Compound  Space group  Functional  Static dielectric constant
I-copper tungsten sulfide  #121  r2SCAN and r2SCAN+rVV10  7
monoclinic LiClO4·H2O  #15  DFT-r2SCAN  6
SrAg2O4  I41/a  DFT-r2SCAN  11
CuInCr4Se8  F-43m  r2SCAN+U and HSE06  12
calcium ferrite (CaFe2O4)  -  r2SCAN+U and HSE06  21
tetragonal MgHg2Cd2Te5  #119  r2SCAN and r2SCAN+rVV10  13
La2GeO4(CO3)  P-1  DFT-r2SCAN  14
delafossite copper gallium oxide  -  DFT-r2SCAN  10
soddyite (U2SiO8·2H2O)  -  DFT-r2SCAN  11
rhombohedral AgIn2F7  #166  DFT-r2SCAN  9
FeVSbO6  P42nm  r2SCAN+U and HSE06  34
monoclinic NaNbS6  #9  DFT-r2SCAN  9
monoclinic Nd2O2(O2)  #12  DFT-r2SCAN  13
patronite vanadium tetrasulfide  #15  r2SCAN+rVV10 and PBEsol+U  7
InTe  P-6m2  r2SCAN and r2SCAN+rVV10  11
tetragonal ordered Hf0.75Zr0.25O2  #121  DFT-r2SCAN  92
Ir2S3  R-3c  DFT-r2SCAN  17
CaB2O4  Pbcn  DFT-r2SCAN  7
monoclinic Li5BiO5  #12  DFT-r2SCAN  18
monoclinic strontium thiocyanate (Sr(SCN)2)  #15  DFT-r2SCAN  6
Ba2SnSe3F2  Pnma  r2SCAN and r2SCAN+rVV10  10
monoclinic SiSb  #12  r2SCAN and r2SCAN+rVV10  13
triclinic Sr5Se7  #2  r2SCAN and r2SCAN+rVV10  12
monoclinic CoFeF4  #14  r2SCAN+U and HSE06  6